Task: estimate the ωB97M-V//ωB97X-D3(BJ) result for gaseous Cu(acac)(PMe3)⁺ (cation of: (acetylacetonato)(trimethylphosphine)copper).
Answer: ground-state 2S + 1 value 2

Q: What does ωB97M-V//ωB97X-D3(BJ) give for gaseous RhCp(NCMe)⁺ (rearranged, cation of: (acetonitrile)(cyclopentadienyl)rhodium)?
A: The ground-state 2S + 1 value is 2.